When a Ga atom (bonded to 4 O; 3.61 Å from the defect) at interstitial H (charge -1; as a hydroxyl; nearest metals Zn at 2.4 Å, Zn at 2.6 Å, In at 2.8 Å, Zn at 3.2 Å and In at 3.3 Å) in InGaZnO4 in a low-density amorphous state at 5.53 g/cm³ is calculated with HSE06 on r²SCAN geometries (remark: such values missed their lab check; a learned potential made the glass; metals trap two of the electrons, and in HSE06 such forms are almost never as stable as charge +1), the quadrupole interaction constant C_Q of the ⁷¹Ga nucleus is -25.3 MHz.